Calculations on Tl2ReF7 (C2/c, no. 15) with r2SCAN meta-GGA yield a Curie–Weiss θ of 0.97 K.

Calculations on CuMg2(PO4)2 (P-1, no. 2) with r²SCAN+U yield a Curie–Weiss θ of 3.7 K.

With r²SCAN+U, we obtain for Li4FeSi2O7 (Cc) a Curie–Weiss θ of -0.48 K.

Calculations on CuFe2(P2O7)2 (P21/c, no. 14) with r²SCAN+U yield a Curie–Weiss θ of -26 K.